An As dopant on a Ge site paired with a Si dopant on a Ge site in rutile GeO2 (charge -1, C2v symmetry, local vibrational mode: the only one, in a phonon gap) was studied in r²SCAN (remark: its lab check passed, but had no case like this; may lie within the host's longitudinal optical band), where its isotopic shift Δν in the harmonic approximation (³⁰Si relative to ²⁸Si at the Si atom of the defect) equals -2.0 cm^-1.
Within HSE06, an O dopant on a Se site paired with H at an interstitial site in 2H-WSe2 (2H structure, cell fixed at measured values, net charge 0, local symmetry C_3v) is found to have a d(O–H) at the defect (72-atom host supercell, 1 k-point) of 0.984 angstrom.
Within PBE0-D3(BJ)//ωB97X-D3(BJ), the homogeneous gas reaction in which MoHF5 and SiH4 swap ligands to yield MoH2F4 and SiH3F (remark: not checked against measurements; a lower saddle may exist) is found to have a Δ‡H at 298 K (singlet PES, referenced to separated reactants) of 55.6 kJ mol⁻¹.
A Ba dopant on an Al site in monoclinic Al7GaN8 in Cm, no. 8 (ordered alloy, Wyckoff position 2a, coordinated by 4 N at an average distance of 1.90 Å) was studied in DD-RSH-CAM (remark: a lower state may be missing; this method missed its lab check on levels), where its spectral width of the emission at T = 300 K (e⁻ capture, initial q = 0) equals 0.60 eV.